Computed values

- ScInGa2O6 (R3), neutral Sc vacancy, 40-atom cell, from the pure elements: SevenNet-0 (machine-learned potential) E_form 12.64 eV
- Hf1 N2 W1 (P3), neutral V_W center (6-fold site), 36-atom supercell, elemental reference states: DFT-PBE E_form 2.65 eV
- Li2In2SeS3 (C2), neutral Se vacancy, 48-atom cell, from the pure elements: DFT-r2SCAN E_form 2.31 eV
- ordered AlP0.25As0.75 (Amm2), neutral V_As center (site 2 of 2), 32-atom supercell, elemental reference states: r²SCAN+D3(BJ) (remark: doubtful: it includes the strain energy of another functional's geometry) E_form 4.73 eV
- Bi1 Pt1 Te1 (P2_13), neutral Te_Bi center, 24-atom supercell, elemental reference states: DFT-PBEsol E_form 0.19 eV
- Mg2ZnO3 (P-3m1), neutral O vacancy (next to 6 Mg), 24-atom cell, from the pure elements: SevenNet-0 (machine-learned potential) E_form 7.52 eV
- ordered Ba0.1Sr0.1Ca0.8 (P4/m), neutral H_i center, 30-atom supercell, elemental reference states: PET-MAD-S 1.6 (machine-learned potential) E_form -0.66 eV
- Al1 Ga1 In1 N3 (Imm2), neutral V_N center (next to 2 Ga and 2 In), 30-atom supercell, elemental reference states: MACE-MPA-0+D3(BJ) (machine-learned potential) E_form 1.90 eV
- SrInSn (P63/mmc), neutral Sn vacancy, 36-atom cell, from the pure elements: SCAN (remark: doubtful: it includes the strain energy of another functional's geometry) E_form 1.39 eV
- BiSb3Te6, neutral Sb vacancy (site 3 of 3) in a sheet, 20-atom cell, from the pure elements: SCAN (remark: doubtful: it includes the strain energy of another functional's geometry) E_form 1.69 eV
- marcasite-type FeP2 (Pnnm), neutral P-on-Fe antisite, 24-atom cell, P-rich: PET-OMat-S (machine-learned potential) E_form 1.72 eV
- RhIrO4 (Cmmm), neutral N interstitial, 24-atom cell, from the pure elements: RPBE (remark: doubtful: it includes the strain energy of another functional's geometry) E_form 4.17 eV
- GaAlNAs (R3m), neutral As vacancy, 28-atom cell, from the pure elements: DFT-PBEsol E_form -0.60 eV
- Hf1 Mo1 N2 (P-6m2), neutral V_Mo center, 32-atom supercell, elemental reference states: DFT-r2SCAN (remark: doubtful: it includes the strain energy of another functional's geometry) E_form -0.39 eV
- Zn3SeTe2 (P3m1), neutral Se interstitial, 24-atom cell, from the pure elements: DFT-PBE E_form 1.60 eV
- N3 Nb1 V2 (P-6m2), neutral N_i center, 24-atom supercell, elemental reference states: LAK (remark: doubtful: it includes the strain energy of another functional's geometry) E_form 5.24 eV
- K2 S7 Sb4 (C2/c), neutral Sb_K center, 26-atom supercell, elemental reference states: rev-vdW-DF2 (remark: doubtful) E_form 3.04 eV
- Ba2ScTaO6 (Pmm2), neutral H interstitial, 30-atom cell, from the pure elements: DFT-PBE E_form 0.85 eV
- Mo3 S5 Se3 W1 (P3m1), neutral V_Se center (site 2 of 3), 36-atom supercell, elemental reference states: PET-OMat-S+D3(BJ) (machine-learned potential) E_form 2.96 eV
- ferroelectric lithium tantalate (R3c), neutral Li_Ta center, 40-atom supercell, elemental reference states: PET-OMat-S+D3(BJ) (machine-learned potential) E_form 12.47 eV
- ordered TiSi0.5Ge0.5 (Pmmm), neutral V_Si center, 32-atom supercell, elemental reference states: DFT-PBE E_form 1.83 eV
- MgZnO2 (R-3m), neutral Mg vacancy, 28-atom cell, from the pure elements: vdW-DF-cx (remark: doubtful: it includes the strain energy of another functional's geometry) E_form 7.61 eV
- In1 N3 Sc2 (P-3m1), neutral Sc_In center, 36-atom supercell, elemental reference states: PET-OMat-S (machine-learned potential) E_form -4.35 eV
- B20 PtGa, neutral Ga_Pt center, supercell of 32 atoms, under gallium-rich conditions: DFT-PBE E_form 0.29 eV
- CdZn4S5 (Cm), neutral S vacancy (site 2 of 5), 30-atom cell, from the pure elements: PBEsol+D3 (remark: doubtful: it includes the strain energy of another functional's geometry) E_form 4.90 eV
- S1 Se1 V1 (P-6m2), neutral v_Se center (site 2 of 2), 36-atom supercell, elemental reference states: MACE-MPA-0 (machine-learned potential) (remark: doubtful: it includes the strain energy of another functional's geometry) E_form 1.03 eV
- Al4 Co1 Cu2 Ir1 (Cmm2), neutral V_Co center, 32-atom supercell, elemental reference states: DFT-PBE E_form 2.13 eV
- Hf2TiCN2 (P3m1), neutral C vacancy, 24-atom cell, from the pure elements: PET-OMat-S (machine-learned potential) E_form 1.68 eV
- Ni5 Zr1 (F-43m), neutral V_Ni center (6-fold site), supercell of 24 atoms, under zirconium-rich conditions: PET-OMat-S (machine-learned potential) E_form 1.16 eV
- InTe (P-6m2), neutral Cu interstitial, 32-atom cell, Te-rich: PBEsol+D3(BJ) (remark: doubtful: it includes the strain energy of another functional's geometry) E_form 1.17 eV
- Ge2SSe (R3m), neutral S vacancy, 28-atom cell, from the pure elements: PET-OMat-S (machine-learned potential) E_form 2.12 eV
- B1 indium nitride, neutral V_In center, supercell of 32 atoms, under indium-rich conditions: SevenNet-0 (machine-learned potential) E_form -0.29 eV